First-principles data

ε-cobalt metal (P4₁32) ((110) biaxial strain, ε_∥ = -4.5%, ε_⊥ = 0) was studied in PBEsol, where its mean distance to the nearest neighbour equals 2.249 Å, its shortest distance from Co to its first shell of neighbours equals 2.168 Å and its longest distance from Co to its first shell of neighbours equals 2.548 Å.

Within r²SCAN, CoCuP (F-43m) (on the lattice of CoCuAs) is found to have a mean distance to the nearest neighbour of 2.375 Å and a mean distance from the P site to its 8 nearest neighbours of 2.375 Å.

LaCdGeI (R3̄m) (with the lattice vectors of LaZnGeI) was studied in r2SCAN+D3(BJ), where its mean distance to the nearest neighbour equals 2.890 Å and its mean distance from the Cd site to its 4 nearest neighbours equals 2.703 Å.

PbVNO₂ (P4/mmm) (with the lattice vectors of PbTaNO₂) was studied in r²SCAN, where its mean distance to the nearest neighbour equals 2.188 Å and its mean distance from the V site to its 6 nearest neighbours equals 2.029 Å.

Within PBEsol, the Pd-Ir-Sn compound PdIr₆Sn₄ (P3m1) (with the lattice vectors of PdNi₆Sn₄) is found to have a mean distance to the nearest neighbour of 2.510 Å and a mean distance from the Ir site to its first shell of neighbours of 2.731 Å.

Within HSE06, thortveitite-type indium digermanate (C2/m) (applied [001]–[010] shear of +4.5%) is found to have a mean distance to the nearest neighbour of 1.807 Å, a shortest distance from Ge to its first shell of neighbours of 1.722 Å and a longest distance from Ge to its first shell of neighbours of 1.759 Å.

Within PBEsol, anatase titanium(IV) oxide ((001) biaxial strain, ε_∥ = -3%, ε_⊥ = 0) is found to have a mean distance to the nearest neighbour of 1.876 Å, a shortest distance from Ti to its first shell of neighbours of 1.876 Å and a longest distance from Ti to its first shell of neighbours of 1.977 Å.

Within r²SCAN, BaSc4O7 (Pmn21) (on the lattice of BaGa4O7) is found to have a mean distance to the nearest neighbour of 1.989 Å and a mean distance from the Sc site to its 4 nearest neighbours of 1.960 Å.

In₅P₂As₃ (I4̄m2) ((110) biaxial strain, ε_∥ = +1.6%, ε_⊥ = 0) was studied in HSE06, where its mean distance to the nearest neighbour equals 2.629 Å, its shortest distance from P to its first shell of neighbours equals 2.600 Å and its longest distance from P to its first shell of neighbours equals 2.601 Å.

the lutetium oxide Lu₃O (P6₃/mcm) ((101̄0) biaxial strain, ε_∥ = +1.6%, ε_⊥ = 0) was studied in r²SCAN, where its mean distance to the nearest neighbour equals 2.378 Å, its shortest distance from Lu to its first shell of neighbours equals 2.370 Å and its longest distance from Lu to its first shell of neighbours equals 2.402 Å.

Hf4BO3 (Pm-3m) (on the lattice of Hf4BN3) was studied in r²SCAN, where its mean distance to the nearest neighbour equals 2.291 Å and its mean distance from the O site to its 6 nearest neighbours equals 2.291 Å.

Within HSE06+D3, Be₂Br₃I (Cm) (with the lattice vectors of Be₂Cl₃I) is found to have a mean distance to the nearest neighbour of 2.204 Å and a mean distance from the Br site to its 2 nearest neighbours of 2.167 Å.

La3Ni2S6 (I4/mmm) (+2.4% biaxial strain in the (001) plane, other dimensions held) was studied in r²SCAN, where its mean distance to the nearest neighbour equals 2.612 Å, its shortest distance from Ni to its first shell of neighbours equals 2.401 Å and its longest distance from Ni to its first shell of neighbours equals 2.401 Å.

the V-Ru-Co-Ni compound VRuCoNi (Pmmm) (with the lattice vectors of VRuCoPt) was studied in r²SCAN (remark: doubtful), where its mean distance to the nearest neighbour equals 2.580 Å and its mean distance from the Ni site to its 12 nearest neighbours equals 2.630 Å.

Within r²SCAN, the Hf-Ni-Ag-Al compound HfNiAgAl (F4̄3m) (with the lattice vectors of TiNiAgAl) is found to have a mean distance to the nearest neighbour of 2.650 Å and a mean distance from the Hf site to its 8 nearest neighbours of 2.650 Å.

the Mo-Ir-Ni compound MoIrNi (P2₁/m) ((001) biaxial strain, ε_∥ = -1.5%, ε_⊥ = 0) was studied in r²SCAN, where its mean distance to the nearest neighbour equals 2.562 Å, its shortest distance from Ni to its first shell of neighbours equals 2.555 Å and its longest distance from Ni to its first shell of neighbours equals 2.777 Å.